Simulation summary

HSE06 gives BaFeO2H (P4/mmm) (spins 120° spiral) a net magnetization of 0.0 μ_B/atom.
r2SCAN predicts that Sc2CoSiGe (C2/m, #12) has an a of 9.899 Å, a cell parameter along the b axis of 3.950 Å, a c-axis lattice parameter of 9.538 Å, a density ρ of 5.074 g/cc, a mean nearest-neighbor separation of 2.481 Å and a β angle of the conventional unit cell of 118.8 deg.